DFT results

compound & symmetry & case & theory & remark & result \\
\hline
BaCa$_{4}$Se$_{2}$Te$_{3}$ & Cm, #8 & (010) biaxial strain, ε$_{∥}$ = +2.4%, ε$_{⊥}$ = 0 & r²SCAN & - & hole effective mass (harmonic mean over directions) 0.428 m_e; strain-induced change in total energy 10.52 meV per atom; mean biaxial stress (tension positive) 2.075 GPa \\
C$_{2}$H$_{6}$Hg & P2$_{1}$/c, #14 & at p = 1 GPa & HSE06+D3 & doubtful & hole effective mass (harmonic mean over directions) 1.849 m_e \\
Al$_{4}$AsInP$_{4}$ & Imm2, #44 & - & GGA-PBEsol & doubtful & hole effective mass (harmonic mean over directions) 0.326 m_e \\
C$_{12}$H$_{9}$NOS$_{2}$ & P2$_{1}$/c, #14 & - & r²SCAN & - & hole effective mass (harmonic mean over directions) 1.916 m_e \\
Bi$_{2}$CaO$_{6}$ & P$\bar{3}$1m, #162 & (10$\bar{1}$0) biaxial strain, ε$_{∥}$ = +1%, ε$_{⊥}$ = 0 & mBJ & - & hole effective mass (harmonic mean over directions) 5.247 m_e \\
Cu$_{2}$MgTe$_{4}$Ti & I$\bar{4}$2m, #121 & - & GGA-PBEsol & doubtful & hole effective mass (harmonic mean over directions) 0.553 m_e \\
C$_{6}$H$_{4}$Br$_{2}$O$_{2}$S & Pc, #7 & - & r2SCAN+D3(BJ) & - & hole effective mass (harmonic mean over directions) 4.558 m_e \\
Ag$_{5}$F$_{2}$O$_{4}$P & Amm2, #38 & - & r²SCAN & doubtful & hole effective mass (harmonic mean over directions) 1.739 m_e \\
Al$_{4}$As$_{6}$BIn & Cm, #8 & - & GGA-PBEsol & doubtful: the gap is so narrow that the bands may be inverted & hole effective mass (harmonic mean over directions) 0.148 m_e \\
Cs2Cu2Cd2Se3S & Cm & +2.25% uniaxial strain along [100] & GGA-PBEsol & doubtful & hole effective mass (harmonic mean over directions) 1.225 m_e \\
CaGa$_{2}$SSe$_{3}$ & P1, #1 & - & r²SCAN & - & hole effective mass (harmonic mean over directions) 1.077 m_e \\
Al4BAs5 & I-4m2 & - & GGA-PBEsol & - & hole effective mass (harmonic mean over directions) 0.231 m_e \\
Mg$_{5}$Se$_{4}$Te & Immm, #71 & - & MS2 & - & hole effective mass (harmonic mean over directions) 0.444 m_e \\
tetragonal Rb₂LiAuH₆ & I4/mmm & - & TASK & - & hole effective mass (harmonic mean over directions) 0.969 m_e \\
carbon disulfide & Cmce, #64 & - & r2SCAN-L & - & hole effective mass (harmonic mean over directions) 1.827 m_e; median energy of optical transitions 4.188 eV \\
GeIrMnZr & F$\bar{4}$3m, #216 & - & LDA (VWN) & doubtful: the gap is so narrow that the bands may be inverted & hole effective mass (harmonic mean over directions) 0.213 m_e \\